Calculated properties

According to HSE06 + spin-orbit coupling, electron carriers in trigonal YAlWO₆ (yttrium aluminum tungsten oxide) [P3̄1c] has a maximum S²σ/τ at 300 K of 6.8 ×10¹⁰ W/(m K² s), a maximum S²σ/τ at 600 K of 15 ×10¹⁰ W/(m K² s) and a maximum S²σ/τ at 900 K of 19 ×10¹⁰ W/(m K² s). At the hybrid DFT (HSE06) level, electron carriers in bixbyite Dy₂O₃ shows a maximum S²σ/τ at 300 K of 2.8 ×10¹⁰ W/(m K² s), a maximum S²σ/τ at 600 K of 7.6 ×10¹⁰ W/(m K² s) and a maximum S²σ/τ at 900 K of 13 ×10¹⁰ W/(m K² s). According to r2SCAN+rVV10, monoclinic PdSiSe₃ [C2/m] (evaluated at temperature T = 300 K) has an ω at 50% κph accumulation (100 nm grains) of 66 cm-1 and an ω at 90% κph accumulation (100 nm grains) of 132 cm-1. According to DFT (r2SCAN), orthorhombic Ca₂AlF₇ (calcium aluminum fluoride) [Pnma] has a pressure coefficient of the highest-frequency mode of 7.2 cm-1/GPa, a mode Grüneisen parameter of the highest-frequency phonon of 0.82, a lowest mode Grüneisen constant from 50 cm-1 upwards of -4.1 and a bulk modulus of 78 GPa.